Computed values

Calculations on an O atom (bonded to 2 In and 1 Ga; 2.75 Å from the defect) at interstitial H (charge +1; as a hydroxyl; nearest metals Zn at 2.4 Å, Zn at 2.4 Å, In at 2.5 Å, Ga at 2.6 Å and Ga at 2.9 Å) in amorphous InGaZnO₄ generated with a cooling rate of 3 K/ps with LAK on r2SCAN geometries (remark: such values missed their lab check; a learned potential made the glass; includes a lasting rearrangement of the glass) yield a C_Q (e²qQ/h) of ¹⁷O of 4.53 MHz.